GaCsTe2 (C2/c, monoclinic), (010) plane strained biaxially by -1% by PBE+D3(BJ) -> hole mass (harmonic mean over directions) 0.752 m_e
Zn2BeS2Se (P3m1, trigonal) by PBEsol+D3(BJ) -> hole mass (harmonic mean over directions) 0.381 m_e
diantimony tritelluride (Sb2Te3), nanosheet by PBEsol+D3 -> hole mass (harmonic mean over directions) 0.957 m_e
ordered In0.5Al0.5Sb (P3m1, trigonal) by GGA-PBEsol -> hole mass (harmonic mean over directions) 0.085 m_e
SBr (Aea2, orthorhombic) by r2SCAN+D3(BJ) (remark: doubtful) -> hole mass (harmonic mean over directions) 1.168 m_e
ordered Na0.5Li1.5Se (Cmme, orthorhombic) by GGA-PBE (remark: doubtful) -> hole mass (harmonic mean over directions) 2.041 m_e
Al2LuLaO6 (I-42m, tetragonal) by GGA-PBEsol -> hole mass (harmonic mean over directions) 1.064 m_e
ordered Cs0.5Na0.5PbF3 (R3, rhombohedral) by GGA-PBE -> hole mass (harmonic mean over directions) 0.840 m_e, shear modulus (Hill average) 10.61 GPa, Young's modulus (Hill average) 28.66 GPa, elastic constant C11 47.12 GPa, elastic constant C12 29.09 GPa
Na2La2O3Se (Imm2) by PBE+D3(BJ) (remark: doubtful) -> hole mass (harmonic mean over directions) 0.865 m_e
Ga3P2As (Imm2), +2.4% uniaxial strain along [001] by r²SCAN -> hole mass (harmonic mean over directions) 0.186 m_e, energy relative to the unstrained cell 3.760 meV/atom, uniaxial stress, positive in tension 2.428 GPa
ZnLaPO (P4/nmm, tetragonal), +1% biaxial strain in (100), no Poisson relaxation by GGA-PBE -> hole mass (harmonic mean over directions) 0.420 m_e, energy relative to the unstrained cell 1.777 meV/atom, mean in-plane stress, positive in tension 1.651 GPa
ordered LiTa0.5Nb0.5O3 (R-3, rhombohedral), (0001) plane strained biaxially by -1% by GGA-PBE -> hole mass (harmonic mean over directions) 1.691 m_e
Ga2YN3 (P3m1, trigonal) by GGA-PBE -> hole mass (harmonic mean over directions) 1.334 m_e
α-gallium(III) arsenate (P3121, trigonal), (0001) plane strained biaxially by +2% by GGA-PBE (remark: doubtful) -> hole mass (harmonic mean over directions) 5.001 m_e
ordered Mg0.5Zn0.5O (C2/m, monoclinic), uniaxial strain ∥ [100]: -3.6%, transverse dimensions constant by GGA-PBEsol (remark: doubtful) -> hole mass (harmonic mean over directions) 0.922 m_e
ordered Ge0.25Si0.75O2 (P3, trigonal), at 3 GPa by r2SCAN+D3(BJ) -> hole mass (harmonic mean over directions) 1.867 m_e